{"compound": "bare AlAs(110)", "system": "neutral Mg atom on Al's site, surface supercell of 1.36 nm²", "method": "r2SCAN+rVV10", "remark": "this method missed its lab check; may include the trapping of the dopant's carrier", "ΔE_seg(L6→L1, the top layer), negative for favourable segregation [eV]": -0.61, "E_seg(6→2), negative = favourable [eV]": -0.14, "E_seg(6→3), negative = favourable [eV]": -0.05, "E(layer 4) − E(layer 6) [eV]": -0.01}
{"compound": "bare GaSb(110)", "system": "neutral Te atom on Sb's site, surface supercell of 1.58 nm²", "method": "RPBE//r2SCAN+rVV10", "remark": "r2SCAN+rVV10 missed its lab check; may include the trapping of the dopant's carrier", "ΔE_seg(L6→L1, the top layer), negative for favourable segregation [eV]": -0.47, "E_seg(6→2), negative = favourable [eV]": -0.12, "E_seg(6→3), negative = favourable [eV]": 0.07, "E(layer 4) − E(layer 6) [eV]": 0.08}
{"compound": "bare AlSb(110)", "system": "neutral P atom on Sb's site, surface supercell of 1.61 nm²", "method": "r2SCAN+rVV10", "remark": "this method missed its lab check", "ΔE_seg(L6→L1, the top layer), negative for favourable segregation [eV]": 0.17, "E_seg(6→2), negative = favourable [eV]": -0.08, "E_seg(6→3), negative = favourable [eV]": 0.07, "E(layer 4) − E(layer 6) [eV]": -0.01}
{"compound": "bare InP(110)", "system": "neutral Si atom on P's site, surface supercell of 1.47 nm²", "method": "rev-vdW-DF2//r2SCAN+rVV10", "remark": "r2SCAN+rVV10 missed its lab check", "ΔE_seg(L6→L1, the top layer), negative for favourable segregation [eV]": -0.19, "E_seg(6→2), negative = favourable [eV]": -0.08, "E_seg(6→3), negative = favourable [eV]": -0.01, "E(layer 4) − E(layer 6) [eV]": -0.03}